DFT results

Task: estimate the rev-vdW-DF2//r2SCAN+rVV10 result for the reaction O-AlMe(OiPr)* + N2H4 → O-Al(OiPr)(NHNH2)* + CH4 (co-reactant's ligand exchange; following O-H* + AlMe2(OiPr) → O-AlMe(OiPr)* + CH4; the grafted Al is bonded to one O and one OH of the surface) on OH-terminated α-cristobalite SiO2(101) with 4.9 OH nm⁻² as single silanols (cell area 1.63 nm²) (remark: r2SCAN+rVV10 missed its lab check on barriers).
Answer: activation barrier (from the adsorbed state) 1.44 eV, transition-state energy (relative to the separated reactants) 0.52 eV and reverse barrier (from the adsorbed products) 1.31 eV

Q: What does rev-vdW-DF2 on r2SCAN+rVV10 geometries give for the reaction La-O + H2 → La-H + H-O of one molecule with one La-O bond in amorphous La2O3 (at one 2.41 Å bond picked as typical, with the attacked La bonded to 7 O, and the leaving O to 3 La at angles of 104° and 122° to the bond) (remark: barely checked against measurements; a learned potential made the glass; other bonds change too; probably about 0.2 eV too low, to judge by coupled cluster on molecules; the search is unsure in glasses with a metal; the attacked bond doesn't fully break; the product is barely a minimum)?
A: The activation barrier (from the molecule's lowest state beside the bond) is 0.48 eV.

Q: What does RPBE//r2SCAN+rVV10 give for the etch step F2(g) → F (on a further Ge) + F (on a further Si), with the surface's Si-Ge and Ge-F parted, and Ge-F formed (the first reaction of F2 near the Si-Si back bond of (*Si)SiF3; once the site has reacted with 2 F2) on Si0.5Ge0.5(100)-(2×1) slab with every dimer atom bonded to a single F (near the site: one Si atom starts bonded to Si at 2.34, Si at 2.36, Si at 2.38, Ge at 2.40 Å, 1.22 nm² cell) (remark: r2SCAN+rVV10 missed its lab check on barriers; another bond may react more easily; one random arrangement of the alloy; the saddle may be that of another motion)?
A: The activation barrier (from the adsorbed state) is 0.14 eV, the transition-state energy (relative to the separated reactants) is 0.33 eV, the reverse barrier is 5.29 eV and the overall barrier (largest rise from any state to a later one) is 0.33 eV.

Task: estimate the r2SCAN+rVV10 result for the etch step (*Ge)2GeF2 + Br(g) → (*Ge)GeBrF2 + *Ge• (Br• breaking the Ge-Ge back bond; once the site has reacted with 1 F2) on F-terminated Ge(100)-(2×1), one F per dimer atom (1.28 nm² supercell) (remark: this method missed its lab check on barriers; no saddle was found; semilocal DFT tends to lower or remove radicals' barriers).
Answer: activation barrier (from the start of the path) 0.00 eV

Q: What does rev-vdW-DF2//r2SCAN+rVV10 give for the etch step (*N)2(*NH)SiCl + H2O(g) → (*N)2SiCl(OH)···*NH2 (H2O adding across the Si-N back bond (to *NH)) on β-Si3N4(0001) with 6.0 Cl and 6.0 NH per nm² (1.50 nm² cell) (remark: r2SCAN+rVV10 missed its lab check on barriers)?
A: The activation barrier (from the adsorbed state) is 1.59 eV and the transition-state energy (relative to the separated reactants) is 1.44 eV.

Q: What does RPBE//r2SCAN+rVV10 give for the etch step F(g) → F (on its neighbour Si), with none of the surface's bonds parted (the first reaction of F• near the Si-Si dimer bond of (*Si)2(*SiI)SiI) on I-terminated Si(100)-(2×1), one I per dimer atom (1.18 nm² supercell) (remark: r2SCAN+rVV10 missed its lab check on barriers; a barrierless path may exist; a higher saddle may lie on the way; another bond may react more easily; includes the strain of a crowded layer; its electronic state is in doubt; semilocal DFT tends to lower or remove radicals' barriers; the etchant has already bound at the start; the path was followed in a higher electronic state; the saddle may be that of another motion)?
A: The activation barrier (from the start of the path) is 0.24 eV.

Task: estimate the r2SCAN+rVV10 result for the ligand transfer F* + SiHCl(CH3)2 → H* + SiFCl(CH3)2, which hands H to a top Hf atom (originally bonded to 6 F) on amorphous HfF4 (1.39 nm² cell) (remark: this method missed its lab check on barriers; one site of one small amorphous model).
Answer: activation barrier (from the adsorbed state) 1.23 eV, transition-state energy (relative to the separated reactants) 0.35 eV, reverse barrier (from the adsorbed products) 0.26 eV and overall barrier (largest rise from any state to a later one, desorption included) 1.78 eV

Task: estimate the r2SCAN+rVV10 result for the etch step (*P)2(*PH)GaCl → the surface without it + GaCl(g) (GaCl leaving; once the site has reacted with 1 HCl) on bare GaP(110) (1.25 nm² cell) (remark: not checked against measurements; a spin crossing wasn't calculated; a structure isn't fully relaxed; it's only for a move to another site; its electronic state is in doubt; the saddle may be that of another motion).
Answer: activation barrier 3.16 eV and reverse barrier (from the adsorbed products) 1.15 eV

Q: What does RPBE//r2SCAN+rVV10 give for the reaction MeOH → OMe* + H* (dissociative adsorption) on bare InP film surface, (110) orientation (1.47 nm² supercell) (remark: r2SCAN+rVV10 missed its lab check on barriers)?
A: The activation barrier (from the adsorbed state) is 1.39 eV, the transition-state energy (relative to the separated reactants) is 0.98 eV and the reverse barrier is 0.93 eV.

Task: estimate the RPBE//r2SCAN+rVV10 result for the ligand transfer O* + BF3 → O-BF2* + F*, which hands F to a top Mg atom (originally bonded to 5 O) on bare MgO(100) (1.41 nm² cell) (remark: not checked against measurements; a lower path may exist; the saddle may be that of another motion).
Answer: activation barrier (from the adsorbed state) 1.74 eV, transition-state energy (relative to the separated reactants) 0.49 eV and reverse barrier 0.08 eV

Task: estimate the RPBE//r2SCAN+rVV10 result for the reaction O-H* + Si2Cl6 → O-Si(SiCl3)Cl2* + HCl (first ligand exchange; SiCl3 = trichlorosilyl) on amorphous Al2O3 with a surface OH concentration of 7.2 per nm² (1.11 nm² supercell) (remark: r2SCAN+rVV10 missed its lab check on barriers; a higher saddle may lie on the way; one patch of a glass that a learned potential made; other bonds change too).
Answer: activation barrier (from the adsorbed state) 0.14 eV, transition-state energy (relative to the separated reactants) 0.68 eV, reverse barrier (from the adsorbed products) 0.65 eV and overall barrier (largest rise from any state to a later one, desorption included) 0.68 eV

Task: estimate the HSE06-D3(BJ)//r2SCAN+rVV10 result for the etch step (*AsH)(*Cl)GaCl2 → the surface without it + GaCl3(g) (GaCl3 leaving; once the site has reacted with 3 HCl) on In0.5Ga0.5As(110) (clean surface) (cell area 1.46 nm²) (remark: not checked against measurements; no saddle was found; the alloy is an ordered stand-in).
Answer: activation barrier 1.79 eV